Computed values

Formula; Space group; Method; Mean atomic volume [Å³ per atom]
TaIrPd2; I4/mmm, #139; r²SCAN; 15.1
Hf8Cu5Pb2; I4/mmm; r²SCAN; 19.1
RbLa4Sb2AsTe2; R3m; r2SCAN+rVV10; 35.9
Sr23HgZr4O32; Cmmm, #65; PBE0; 17.2